DFT results

When Sc2PBi [R-3m] is calculated with r2SCAN, the calculated band gap is 0.00 eV. We ran HSE06 on a (11-20) film of TiAgIn (about 9 Å thick, with Hg for the outermost Ag) and found that its calculated band gap is 0.00 eV.